Relaxed structures from a DFT study of Ba on Al's site in InAlP2 (P-4m2)

They can include metastable forms and reference structures, such as a clean host or a free molecule. Learned potentials proposed many of the starting structures, and made any amorphous part.

A periodic cell (Al11BaIn12P24, charge -1), relaxed in r2SCAN with forces of up to 0.12 eV/Å left:
48
Lattice="-4.0164 -8.0328 -5.6938 4.0164 -8.0328 5.6938 -8.0328 4.0164 5.6938" pbc="T T T"
Al -6.136 -6.013 -2.939
Al -1.992 -10.219 -2.824
Ba -1.972 -6.613 -2.756
P -2.061 -12.216 -1.643
P -6.004 -7.989 -1.569
P -5.983 -4.031 -1.633
P -1.955 -3.906 -1.454
P -2.01 -8.958 -0.902
In -0.09 -11.977 -0.068
In -7.953 -3.97 -0.086
In -4.008 -12.02 -0.014
In -8.021 -7.983 -0.011
In -3.991 -3.933 -0.03
In -4.099 -8.069 0.117
P -0.344 -14.011 1.322
P -7.637 -1.921 1.291
P -8.04 -5.958 1.546
P -4.022 -5.967 1.522
P 0.001 -6 1.48
P -4.119 -10.084 1.644
P 0.057 -10.104 1.621
P -3.904 -1.952 1.551
P 0.069 -1.924 1.575
Al -2.018 -10.028 2.81
Al -6.024 -5.99 2.828
Al -1.988 -5.978 2.779
Al -1.933 -1.97 2.84
Al -5.898 -1.942 2.792
Al -6.094 -10.054 2.906
Al 2.025 -10.099 2.884
P -1.993 -7.973 4.038
P 1.946 -8.079 4.059
P -6.057 -7.993 4.127
P -6.025 -3.965 4.099
P -1.994 -3.989 4.102
P -6.008 0.042 4.133
P -6.07 -12.045 4.191
In 3.895 -8.012 5.631
In -3.982 -7.943 5.604
In -0.026 -8.006 5.658
In -4.003 -3.986 5.657
In -7.997 0.088 5.71
In -7.936 -4.084 5.783
P -4.048 -5.987 7.218
P -0.125 -6.005 7.22
P -4.028 -1.988 7.215
Al -2.072 -5.989 8.536
Al -6.05 -2.107 8.474

A periodic cell (Al11BaIn12P24, charge +1), relaxed in r2SCAN with forces of up to 0.12 eV/Å left:
48
Lattice="-4.0164 -8.0328 -5.6938 4.0164 -8.0328 5.6938 -8.0328 4.0164 5.6938" pbc="T T T"
In -4.028 -8.002 -5.642
Al -6.074 -6.095 -2.917
P -6.035 -4.081 -1.657
P -2.038 -12.06 -1.543
P -6.066 -8.05 -1.538
P -1.999 -8.111 -1.514
P -2.095 -3.293 -0.999
In -8.066 -4.226 -0.148
In -0.061 -12.113 0.017
In -4.012 -8.067 -0.036
In -0.032 -8.094 0.006
In -4.229 -4.032 0.096
In 0.07 -3.915 0.202
P -7.371 -2.128 1.051
P -4.052 -10.058 1.543
P -8.041 -6.094 1.537
P -0.005 -6.043 1.535
P -0.087 -14.071 1.556
P -0.015 -10.081 1.563
P -4.029 -6.067 1.552
P -3.917 -1.966 1.583
P 0.061 -1.926 1.676
Al -6.052 -10.084 2.824
Al -2.04 -10.07 2.808
Al -6.038 -6.083 2.83
Al -2.004 -5.998 2.805
Al 1.995 -5.978 2.836
Al 1.937 -9.832 2.86
Al -9.98 -6.034 2.927
Al -5.858 -2.067 2.879
Al -1.951 -2.03 2.913
Ba -9.43 -1.384 2.893
P -1.94 -8.03 4.041
P -6.102 -12.095 4.112
P -6.077 -8.089 4.131
P -6.048 -4.074 4.125
P -6.117 -0.05 4.14
P 2.003 -7.908 4.185
P -2.031 -4.054 4.158
In -3.963 -8.012 5.503
In -0.02 -8.012 5.697
In -4.058 -4.088 5.695
In -0.021 -4.042 5.705
In -4.051 -0.077 5.687
P -4.047 -2.074 7.231
P -4.103 -6.134 7.252
P -0.094 -6.039 7.255
Al -2.085 -6.074 8.534

A periodic cell (Al11BaIn12P24, charge +1, atomic moments summing to 1 μB), relaxed in r2SCAN with forces of up to 0.11 eV/Å left:
48
Lattice="-4.0164 -8.0328 -5.6938 4.0164 -8.0328 5.6938 -8.0328 4.0164 5.6938" pbc="T T T"
In -4.053 -8.005 -5.659
Al -6.115 -6.093 -2.903
Al -1.961 -10.056 -2.762
P -6.033 -4.066 -1.629
P -2.04 -12.068 -1.548
P -2.006 -8.162 -1.456
P -6.066 -8.044 -1.53
P -2.062 -3.26 -1.002
In -8.074 -4.221 -0.119
In -0.067 -12.107 0.007
In -4.03 -8.082 -0.008
In -0.017 -8.102 0.027
In -4.19 -4.044 0.091
In 0.09 -3.909 0.188
P -7.303 -2.102 1.013
P -0.151 -14.066 1.542
P 0.005 -6.031 1.515
P -4.056 -10.076 1.554
P -0.004 -10.091 1.568
P -8.045 -6.093 1.554
P -4.026 -6.071 1.557
P -3.897 -1.974 1.569
P 0.07 -1.915 1.664
Al -6.052 -10.083 2.831
Al -2.035 -10.065 2.805
Al 1.951 -9.835 2.85
Al -6.035 -6.076 2.836
Al -1.99 -5.996 2.797
Al 1.993 -5.975 2.825
Al -5.83 -2.06 2.881
Al -1.94 -2.017 2.908
Ba -9.561 -1.524 2.879
P -1.942 -8.021 4.027
P -6.103 -12.088 4.126
P -6.075 -8.087 4.137
P -6.049 -4.065 4.128
P -2.023 -4.046 4.149
P -6.102 -0.044 4.132
P 1.992 -7.903 4.169
In -3.96 -7.982 5.5
In -0.025 -8.015 5.689
In -4.045 -4.077 5.687
In -0.019 -4.045 5.701
In -4.05 -0.07 5.692
P -4.094 -6.117 7.249
P -4.043 -2.068 7.232
P -0.106 -6.041 7.253
Al -2.087 -6.065 8.535

A periodic cell (Al11BaIn12P24, charge +3), relaxed in r2SCAN with forces of up to 0.18 eV/Å left:
48
Lattice="-4.0164 -8.0328 -5.6938 4.0164 -8.0328 5.6938 -8.0328 4.0164 5.6938" pbc="T T T"
Al -6.546 -6.038 -2.636
P -6.095 -8.051 -1.597
P -6.014 -4.022 -1.64
Ba -1.76 -5.935 -1.468
P -1.883 -12.198 -1.403
P -1.944 -8.738 -1.051
P -1.966 -3.131 -0.948
In -8.123 -4.086 -0.184
In -4.167 -8.146 0.043
In -11.788 -3.961 0.101
In -4.187 -3.854 0.086
In 0.188 -3.751 0.306
P -8.463 -2.003 1.205
P -8.085 -6.047 1.415
P -3.99 -6.007 1.406
P -10.754 -1.985 1.407
P -4.079 -10.133 1.542
P 0.043 -6.027 1.528
P -4.276 -1.903 1.62
P 0.091 -10.199 1.704
P 0.047 -1.814 1.82
Al -6.064 -6.009 2.666
Al -6.105 -10.079 2.753
Al -2.04 -10.045 2.759
Al -2.003 -6.035 2.766
Al -6.346 -1.988 2.807
Al -2.149 -2.016 2.807
Al -9.93 -6.208 2.889
P -6.012 -8 3.902
P -6.075 -12.123 3.962
P -1.979 -8.046 4.021
P -6.146 -4.026 4.009
P -2.031 -4.03 4.032
P -6.224 0.01 4.08
P 2.133 -7.966 4.329
In -4.042 -7.991 5.452
In -4.068 -4.009 5.529
In -0.035 -8.051 5.635
In -0.028 -4.019 5.606
In -4.152 -0.059 5.606
In -7.749 -8.092 5.709
In -7.822 -4.229 5.894
P -4.092 -6.034 7.066
P -0.154 -6.036 7.138
P -4.07 -2.056 7.135
Al -2.158 -6.063 8.404
Al -5.918 -5.874 8.523
Al -5.976 -2.043 8.547

A periodic cell (Al11BaIn12P24, atomic moments summing to 0.5 μB), relaxed in r2SCAN with forces of up to 0.13 eV/Å left:
48
Lattice="-4.0164 -8.0328 -5.6938 4.0164 -8.0328 5.6938 -8.0328 4.0164 5.6938" pbc="T T T"
Al -6.08 -6.102 -2.924
Al -1.95 -10.029 -2.764
P -6.03 -4.104 -1.653
P -2.04 -12.043 -1.553
P -1.997 -8.121 -1.474
P -6.05 -8.05 -1.532
P -2.087 -3.262 -0.987
In -8.047 -4.191 -0.127
In -0.063 -12.119 0.003
In -4.012 -8.076 -0.007
In -0.018 -8.106 0.026
In -0.038 -0.002 0.008
In -4.219 -4.003 0.106
In 0.065 -3.911 0.175
P -7.372 -2.113 1.063
P -0.132 -14.101 1.503
P -8.035 -6.081 1.545
P 0.007 -6.029 1.516
P -4.053 -10.077 1.556
P -0.007 -10.1 1.57
P -4.022 -6.058 1.553
P -3.916 -1.976 1.621
P 0.08 -1.928 1.663
Al -6.054 -10.084 2.836
Al -2.035 -10.083 2.823
Al -6.029 -6.073 2.834
Al -1.987 -6.005 2.798
Al 1.994 -5.96 2.83
Al 1.946 -9.842 2.872
Al -5.881 -2.05 2.866
Al -1.935 -2.024 2.902
Ba -9.544 -1.42 2.869
P -1.951 -8.025 4.033
P -6.089 -12.098 4.118
P -6.064 -8.083 4.137
P -6.045 -4.064 4.132
P -6.107 -0.04 4.143
P 1.98 -7.893 4.151
P -2.018 -4.053 4.153
In -3.953 -8.028 5.527
In -0.028 -8.054 5.697
In -4.047 -4.083 5.691
In -0.017 -4.057 5.709
In -4.045 -0.058 5.683
P -4.099 -6.122 7.248
P -0.097 -6.061 7.249
P -4.041 -2.06 7.228
Al -2.084 -6.071 8.531

A periodic cell (Al11BaIn12P24, charge +2, atomic moments summing to 0.5 μB), relaxed in r2SCAN:
48
Lattice="-4.0164 -8.0328 -5.6938 4.0164 -8.0328 5.6938 -8.0328 4.0164 5.6938" pbc="T T T"
Al -6.088 -6.097 -2.913
P -6.019 -4.083 -1.646
P -2.03 -12.054 -1.531
P -6.073 -8.05 -1.544
P -2.038 -8.223 -1.42
P -2.091 -3.258 -0.999
In -8.064 -4.229 -0.16
In -0.031 -16.016 0.024
In -0.034 -12.107 -0.001
In -4.079 -8.082 0.013
In 0.01 -8.066 0.021
In -4.21 -4.043 0.103
In 0.085 -3.905 0.193
P -7.329 -2.121 1.017
P -8.041 -6.089 1.525
P 0.005 -6.024 1.533
P -0.084 -14.076 1.581
P -4.057 -10.089 1.569
P -0.018 -10.092 1.56
P -4.026 -6.072 1.559
P -3.909 -1.972 1.57
P 0.052 -1.899 1.647
Al -6.063 -10.087 2.838
Al -2.038 -10.068 2.819
Al 1.945 -9.818 2.846
Al -6.043 -6.073 2.825
Al -1.996 -6.002 2.81
Al -9.995 -6.057 2.87
Al -5.83 -2.059 2.88
Al -1.951 -2.027 2.903
Ba -9.449 -1.444 2.922
P -1.945 -8.027 4.045
P -6.108 -12.098 4.119
P -6.075 -8.08 4.123
P -6.048 -4.064 4.121
P -6.119 -0.046 4.131
P 1.988 -7.898 4.166
P -2.026 -4.047 4.151
In -3.975 -7.983 5.499
In -0.018 -8.012 5.697
In -4.046 -4.081 5.695
In -0.024 -4.051 5.701
In -4.059 -0.079 5.682
P -4.106 -6.126 7.249
P -4.043 -2.067 7.231
P -0.099 -6.042 7.258
Al -2.093 -6.07 8.531
Al -6.027 -1.953 8.523

A periodic cell (Al11BaIn12P24, charge +2, atomic moments summing to 0.5 μB), relaxed in r2SCAN with forces of up to 0.10 eV/Å left:
48
Lattice="-4.0164 -8.0328 -5.6938 4.0164 -8.0328 5.6938 -8.0328 4.0164 5.6938" pbc="T T T"
In -4.013 -8.019 -5.669
Al -6.156 -6.15 -3.011
Al -1.944 -10.033 -2.726
P -6.09 -4.153 -1.765
P -2.052 -12.061 -1.537
P -2.008 -8.076 -1.499
P -6.136 -8.048 -1.543
P -2.089 -3.285 -0.941
In -7.95 -4.188 -0.081
In -4.251 -4.197 -0.091
In -0.077 -12.146 0.015
In -4.027 -8.099 -0.036
In -8.049 -8.093 0.115
In -0.072 -8.144 0.056
In 0.062 -3.974 0.217
P -7.016 -2.063 1.093
P -4.817 -2.039 1.149
P -0.147 -14.117 1.535
P -4.085 -10.101 1.516
P -4.076 -6.083 1.517
P 0.004 -6.071 1.542
P -0.01 -10.136 1.583
P -8.018 -6.059 1.612
P 0.084 -1.94 1.652
Al -2.034 -6 2.716
Ba -9.503 -1.415 2.71
Al -2.063 -10.106 2.754
Al -6.02 -10.111 2.886
Al 1.934 -9.871 2.875
Al -6.02 -6.114 2.89
Al 1.984 -5.988 2.864
Al -5.912 -2.107 3.207
Al -1.66 -2.042 3.169
P -2.008 -8.013 3.905
P -2.104 -4.092 4.138
P -6.022 -12.113 4.183
P -6.037 -8.126 4.201
P 2.007 -7.945 4.188
P -6.034 -4.16 4.267
P -6.069 -0.026 4.255
In -3.884 -7.97 5.512
In -0.108 -7.983 5.536
In -0.044 -4.081 5.691
In -4.042 -4.093 5.81
P -0.161 -6.111 7.192
P -4.076 -6.154 7.32
P -4.024 -2.074 7.315
Al -2.062 -6.089 8.587

A periodic cell (Al11BaIn12P24, charge +1, atomic moments summing to 1 μB), relaxed in r2SCAN with forces of up to 0.11 eV/Å left:
48
Lattice="-4.0164 -8.0328 -5.6938 4.0164 -8.0328 5.6938 -8.0328 4.0164 5.6938" pbc="T T T"
Al -6.09 -6.06 -2.907
Al -2.032 -10.245 -2.814
P -6.019 -4.06 -1.621
P -2.061 -12.177 -1.493
P -6.094 -8.024 -1.538
P -2.031 -3.831 -1.43
P -2.084 -8.771 -0.994
In -8.045 -4.111 -0.165
In -4.058 -3.987 -0.005
In -0.055 -12.116 0.059
In -4.218 -8.049 0.133
In -0.044 -3.93 0.051
In 0.076 -8.126 0.189
P -7.321 -1.957 1.002
P -0.039 -6 1.53
P -3.901 -1.982 1.541
P -0.108 -14.101 1.56
P -4.114 -10.099 1.625
P -0.011 -10.137 1.649
P -8.09 -5.974 1.57
P -4.065 -5.986 1.566
P 0.025 -1.97 1.616
Al 1.955 -6.06 2.842
Al -6.075 -6.003 2.849
Al -2.035 -5.992 2.82
Al -6.119 -10.044 2.879
Al -2.068 -10.048 2.851
Al 1.983 -10.005 2.916
Al -5.824 -1.962 2.854
Al -1.961 -2.01 2.892
Ba -9.507 -2.426 2.964
P -6.117 -8.015 4.138
P -2.004 -8.001 4.073
P 1.956 -8.006 4.143
P -6.106 -3.978 4.126
P -2.056 -4.017 4.148
P -6.099 0.016 4.135
P -6.127 -12.05 4.151
In -4.05 -7.861 5.568
In -0.039 -8.009 5.687
In 3.92 -8.016 5.721
In -4.063 -3.973 5.691
In -0.069 -4.044 5.724
In -4.093 0.027 5.696
P -4.094 -5.986 7.243
P -4.083 -1.976 7.242
P -0.097 -6.038 7.263
Al -2.091 -6.014 8.531

A periodic cell (Al11BaIn12P24, charge +1, atomic moments summing to 1 μB), relaxed in r2SCAN:
48
Lattice="-4.0164 -8.0328 -5.6938 4.0164 -8.0328 5.6938 -8.0328 4.0164 5.6938" pbc="T T T"
In -4.028 -8.005 -5.645
Al -6.045 -6.089 -2.903
P -5.994 -4.073 -1.619
P -2.001 -12.127 -1.526
P -6.033 -8.048 -1.535
P -2.01 -8.362 -1.321
P -2.018 -3.379 -1.081
In -8.036 -4.197 -0.128
In -0.021 -12.123 0.036
In -4.062 -8.098 0.051
In 0.032 -8.131 0.076
In -4.138 -4.034 0.084
In 0.106 -3.915 0.171
P -7.28 -2.067 1.006
P 0.03 -6.038 1.517
P -0.047 -14.079 1.585
P -4.041 -10.099 1.596
P 0.036 -10.112 1.598
P -8.025 -6.074 1.551
P -4.005 -6.061 1.565
P -3.855 -1.978 1.57
P 0.103 -1.934 1.659
Al -2.004 -10.065 2.826
Al -6.018 -6.06 2.839
Al -1.964 -6.007 2.805
Al -6.041 -10.082 2.855
Al 2.009 -9.891 2.857
Al -9.97 -6.122 2.922
Al -5.789 -2.034 2.866
Al -1.901 -2.027 2.905
Ba -9.429 -1.797 3.051
P -6.079 -12.089 4.138
P -6.06 -8.067 4.136
P -1.929 -8.022 4.051
P -6.04 -4.04 4.125
P -1.988 -4.049 4.148
P -6.071 -0.032 4.128
P 2.026 -7.944 4.168
In -3.967 -7.957 5.528
In 0.011 -8.021 5.687
In -4.015 -4.049 5.679
In 0.009 -4.047 5.711
In -4.024 -0.052 5.683
P -4.048 -6.079 7.236
P -4.016 -2.047 7.229
P -0.049 -6.047 7.258
Al -2.042 -6.053 8.528
Al -6.009 -2.001 8.523

A periodic cell (Al11BaIn12P24, atomic moments summing to 0.5 μB), relaxed in r2SCAN:
48
Lattice="-4.0164 -8.0328 -5.6938 4.0164 -8.0328 5.6938 -8.0328 4.0164 5.6938" pbc="T T T"
Al -6.093 -6.016 -2.95
Ba -2.012 -6.031 -2.148
P -2.028 -12.14 -1.608
P -6.024 -8.009 -1.596
P -6.041 -4.033 -1.605
P -1.998 -8.748 -1.101
P -2.017 -3.32 -1.127
In -8.045 -3.994 -0.052
In -4.143 -8.141 0.088
In -4.16 -3.888 0.075
P -0.163 -14.046 1.444
P -0.025 -6.019 1.444
P -7.89 -1.994 1.421
P -8.019 -6.02 1.495
P -4.009 -6.012 1.478
P -4.082 -10.126 1.605
P 0.03 -10.132 1.592
P -4.004 -1.908 1.604
P 0.057 -1.902 1.61
Al -2.017 -10.046 2.823
Al -9.988 -6.153 2.8
Al -6.026 -6.033 2.798
Al -2.002 -6.02 2.782
Al -6.024 -1.965 2.798
Al -1.973 -1.995 2.833
Al -6.093 -10.068 2.852
P -6.078 -12.057 4.137
P -6.039 -8.031 4.094
P -2.015 -8.017 4.064
P 1.974 -7.937 4.087
P -6.025 -4.009 4.076
P -1.998 -4.02 4.075
P -6.062 0.032 4.112
In -8.059 -8.061 5.639
In -4.011 -8.037 5.635
In -0.026 -8.008 5.644
In -4.005 -4.012 5.622
In -4.025 0.014 5.63
In 3.957 -7.995 5.662
In -0.004 -4.034 5.651
In -7.901 -4.135 5.767
In -7.938 0.138 5.787
P -4.042 -6.01 7.18
P -0.089 -6.021 7.212
P -4.032 -2.004 7.169
Al -6.042 -2.007 8.446
Al -2.07 -5.997 8.508
Al -6.008 -5.889 8.49

A periodic cell (Al11BaIn12P24, charge -1), relaxed in r2SCAN:
48
Lattice="-4.0164 -8.0328 -5.6938 4.0164 -8.0328 5.6938 -8.0328 4.0164 5.6938" pbc="T T T"
Al -6.107 -6.096 -2.915
Al -1.996 -10.127 -2.745
P -2.067 -12.136 -1.554
P -6.004 -4.119 -1.64
P -6.056 -8.028 -1.503
P -2.047 -3.723 -1.302
P -2.058 -8.436 -1.215
In -7.996 -4.108 -0.106
In -0.088 -12.085 0.013
In -4.105 -8.065 0.117
In 0.004 -8.123 0.111
In -4.11 -3.956 0.059
In -0.005 -3.93 0.084
P -7.197 -2.014 0.969
P -0.226 -14.11 1.445
P -0.002 -6.012 1.508
P -4.095 -10.094 1.635
P -0.006 -10.128 1.624
P -8.054 -6.009 1.59
P -4.046 -5.997 1.581
P -3.861 -1.979 1.631
P 0.075 -1.958 1.636
Ba -9.584 -2.106 2.748
Al -1.989 -5.982 2.801
Al 1.968 -6.045 2.843
Al -5.855 -1.988 2.845
Al -6.083 -10.077 2.901
Al -2.044 -10.073 2.867
Al 1.961 -10.013 2.923
Al -6.045 -6.019 2.875
Al -1.908 -2.003 2.916
P -1.986 -7.978 4.033
P 1.937 -8.004 4.116
P -6.092 -12.088 4.174
P -6.085 -8.044 4.163
P -6.075 -3.998 4.152
P -2.023 -4.026 4.168
P -6.075 -0.004 4.163
In -3.979 -7.959 5.581
In -0.056 -8.07 5.697
In 3.916 -8.07 5.678
In -4.054 -4.025 5.703
In -0.027 -4.041 5.735
In -4.058 0.005 5.72
P -0.121 -6.063 7.253
P -4.097 -6.047 7.253
P -4.05 -2.017 7.257
Al -2.093 -6.047 8.545

A periodic cell (Al11BaIn12P24, charge -1), relaxed in r2SCAN:
48
Lattice="-4.0164 -8.0328 -5.6938 4.0164 -8.0328 5.6938 -8.0328 4.0164 5.6938" pbc="T T T"
Ba -2.394 -6.021 -3.05
Al -6.213 -6.047 -2.92
P -2.087 -12.066 -1.7
P -5.982 -8.011 -1.559
P -5.961 -4.071 -1.617
P -1.961 -8.375 -1.319
P -1.972 -3.679 -1.319
In -7.991 -8.023 -0.008
In -7.933 -4.037 -0.036
In -4.006 -8.097 0.059
In -4.02 -3.942 0.054
P -0.809 -14.059 0.97
P -7.704 -2.015 1.398
P -0.006 -10.128 1.532
P -3.992 -6.021 1.53
P 0.005 -6.025 1.493
P -4.055 -10.105 1.588
P -7.993 -6.024 1.55
P -3.929 -1.946 1.595
P 0.056 -1.92 1.565
Al -2.009 -10.077 2.818
Al 1.953 -10.028 2.832
Al -10.017 -6.045 2.836
Al -5.985 -6.033 2.843
Al -1.976 -6.018 2.805
Al -5.917 -1.983 2.85
Al -6.046 -10.079 2.869
Al -1.935 -1.987 2.854
P 1.918 -8.025 3.995
P -5.998 -8.054 4.137
P -1.967 -8.029 4.058
P -5.982 -4.017 4.127
P -1.975 -4.019 4.113
P -6.02 -12.059 4.182
P -6.01 0.011 4.166
In 3.899 -8.115 5.538
In -8.129 -7.962 5.516
In -3.929 -8.037 5.648
In 0.01 -8.016 5.673
In -7.954 -4.069 5.725
In 0.029 -4.051 5.68
In -3.976 -4.033 5.676
In -7.976 0.063 5.751
P -4.084 -6.041 7.224
P -0.205 -6.031 7.245
P -4.002 -2.017 7.217
Al -6.036 -2.015 8.472
Al -2.128 -6.027 8.561

A periodic cell (Al11BaIn12P24, charge +3), relaxed in r2SCAN with forces of up to 0.10 eV/Å left:
48
Lattice="-4.0164 -8.0328 -5.6938 4.0164 -8.0328 5.6938 -8.0328 4.0164 5.6938" pbc="T T T"
In -3.992 -8.003 -5.653
Al -6.162 -6.13 -3.015
Al -1.951 -10.089 -2.753
P -6.081 -4.121 -1.774
P -6.152 -8.032 -1.551
P -2.048 -12.097 -1.516
P -2.04 -8.158 -1.478
P -2.096 -3.289 -0.962
In -7.949 -4.209 -0.091
In -4.224 -4.199 -0.114
In -0.059 -12.13 0.018
In -4.065 -8.08 -0.04
In -0.077 -8.12 0.043
In 0.039 -3.957 0.195
P -6.986 -2.072 1.099
P -4.807 -2.012 1.144
P -4.09 -10.092 1.518
P -4.085 -6.068 1.52
P 0.002 -6.055 1.54
P -0.124 -14.099 1.572
P -0.008 -10.115 1.588
P -8.019 -6.068 1.611
P 0.068 -1.931 1.657
Al -2.063 -10.069 2.75
Al -2.036 -5.981 2.713
Ba -9.457 -1.459 2.763
Al -6.027 -10.115 2.89
Al 1.949 -9.89 2.874
Al -6.027 -6.12 2.9
Al 1.988 -6.012 2.851
Al -5.892 -2.121 3.22
Al -1.692 -2.028 3.155
P -2.007 -7.991 3.903
P -2.112 -4.077 4.131
P -6.021 -12.119 4.184
P -6.039 -8.133 4.202
P 2.025 -7.954 4.216
P -6.032 -4.17 4.272
P -6.076 -0.034 4.254
In -3.888 -7.975 5.503
In -0.101 -7.955 5.521
In -0.059 -4.069 5.678
In -4.04 -4.109 5.81
In -4.043 -0.073 5.805
P -0.167 -6.097 7.194
P -4.07 -6.167 7.322
P -4.021 -2.086 7.31
Al -2.065 -6.097 8.594

A periodic cell (Al11BaIn12P24, charge +3, atomic moments summing to 1 μB), relaxed in r2SCAN:
48
Lattice="-4.0164 -8.0328 -5.6938 4.0164 -8.0328 5.6938 -8.0328 4.0164 5.6938" pbc="T T T"
Al -6.153 -6.151 -2.999
P -6.086 -4.156 -1.762
P -2.051 -12.058 -1.523
P -6.151 -8.059 -1.549
P -2.052 -8.127 -1.478
P -2.094 -3.266 -0.938
In -7.95 -4.176 -0.086
In -4.248 -4.211 -0.096
In 0.009 -16.044 0.011
In -0.043 -12.12 -0.003
In -4.077 -8.11 -0.025
In -0.064 -8.121 0.045
In -8.056 -8.088 0.115
In 0.064 -3.969 0.214
P -6.995 -2.059 1.097
P -4.8 -2.048 1.152
P -4.091 -10.12 1.517
P -4.085 -6.092 1.515
P -0.003 -6.059 1.547
P -0.115 -14.122 1.568
P -0.019 -10.132 1.596
P -8.018 -6.049 1.603
P 0.058 -1.933 1.646
Al -2.048 -6.011 2.713
Al -2.076 -10.114 2.764
Ba -9.429 -1.398 2.755
Al -6.029 -10.111 2.884
Al 1.943 -9.846 2.878
Al -6.028 -6.11 2.887
Al -9.988 -6.036 2.919
Al 1.987 -5.984 2.853
Al -5.89 -2.101 3.214
Al -1.691 -2.055 3.157
P -2 -8.023 3.9
P -2.117 -4.104 4.134
P -6.017 -12.106 4.182
P -6.02 -8.126 4.197
P 2.011 -7.922 4.189
P -6.036 -4.158 4.265
P -6.07 -0.021 4.256
In -3.873 -7.964 5.511
In -0.102 -7.989 5.53
In -0.061 -4.095 5.677
In -4.048 -4.098 5.816
P -0.153 -6.119 7.19
P -4.074 -6.16 7.327
P -4.026 -2.069 7.309
Al -2.056 -6.086 8.592

A periodic cell (Al11BaIn12P24, charge -1), relaxed in r2SCAN with forces of up to 0.14 eV/Å left:
48
Lattice="-4.0164 -8.0328 -5.6938 4.0164 -8.0328 5.6938 -8.0328 4.0164 5.6938" pbc="T T T"
Al -6.125 -6.1 -2.92
P -2.057 -12.035 -1.586
P -6.004 -4.113 -1.63
P -6.021 -8.047 -1.53
P -1.988 -8.195 -1.394
P -2.037 -3.302 -1.038
In -8.004 -4.11 -0.079
In -0.085 -12.11 -0.041
In -4.016 -8.082 0.038
In 0.02 -8.119 0.053
In -4.136 -3.972 0.097
In 0.051 -3.929 0.117
P -7.418 -2.055 1.153
P -0.311 -14.145 1.357
P 0.015 -6.023 1.499
P -4.051 -10.093 1.583
P 0 -10.134 1.572
P -8.008 -6.045 1.562
P -4.01 -6.042 1.562
P 0.105 -1.945 1.638
P -3.911 -1.98 1.655
Al -2.021 -10.094 2.84
Al -1.966 -6.013 2.798
Ba -9.83 -1.571 2.798
Al -6.048 -10.074 2.866
Al 1.955 -9.898 2.882
Al -9.98 -6.003 2.913
Al -6.007 -6.047 2.859
Al -5.895 -2.006 2.872
Al -1.907 -2.019 2.881
P -1.949 -8.024 4.037
P -6.062 -12.084 4.146
P 1.948 -7.9 4.078
P -1.998 -4.046 4.145
P -6.04 -8.064 4.157
P -6.021 -4.035 4.15
P -6.064 -0.006 4.164
In 3.923 -8.113 5.626
In -3.928 -8.018 5.58
In -0.008 -8.089 5.695
In -4.017 -4.05 5.699
In -0.008 -4.063 5.712
In -4.017 -0.016 5.692
P -4.086 -6.078 7.247
P -0.124 -6.071 7.242
P -4.021 -2.025 7.237
Al -2.088 -6.05 8.542
Al -6.04 -1.935 8.503

A periodic cell (Al11BaIn12P24, charge +1, atomic moments summing to 1 μB), relaxed in r2SCAN with forces of up to 0.11 eV/Å left:
48
Lattice="-4.0164 -8.0328 -5.6938 4.0164 -8.0328 5.6938 -8.0328 4.0164 5.6938" pbc="T T T"
Al -2.014 -10.245 -2.853
Al -6.168 -6.033 -2.884
P -2.065 -12.174 -1.56
P -5.955 -4.041 -1.622
P -6.035 -8.002 -1.54
P -1.966 -3.985 -1.54
P -2.024 -8.761 -1.005
In -7.947 -4.052 -0.137
In -8.048 -7.981 0.019
In -3.957 -3.983 -0.032
In -0.004 -3.947 -0.003
In -4.156 -8.038 0.142
P -7.429 -1.929 1.147
P -0.425 -14.035 1.288
P -0.005 -5.968 1.534
P -3.885 -1.987 1.535
P -4.073 -10.093 1.617
P 0.003 -10.087 1.591
P -4.022 -5.97 1.559
P -8.047 -5.949 1.575
P 0.04 -1.936 1.568
Ba -9.927 -2.623 2.617
Al -2.028 -10.037 2.837
Al -1.998 -5.983 2.824
Al 1.993 -10.094 2.872
Al -6.074 -10.036 2.883
Al -6.024 -5.975 2.85
Al -5.836 -1.952 2.861
Al -1.942 -1.983 2.872
P 1.927 -8.073 4.071
P -6.045 -7.995 4.124
P -1.976 -7.995 4.067
P -6.034 -3.963 4.131
P -2.014 -3.994 4.136
P -6.061 -12.032 4.174
P -6.018 0.039 4.152
In -8.07 -7.967 5.639
In 3.896 -8.048 5.602
In -3.991 -7.87 5.599
In -0.02 -8.021 5.691
In -4.012 -3.96 5.691
In -0.036 -4.035 5.713
In -7.915 -4.02 5.824
P -4.063 -5.966 7.241
P -0.132 -6.031 7.244
P -4.03 -1.968 7.248
Al -2.084 -6.003 8.547
Al -6.039 -2.071 8.511
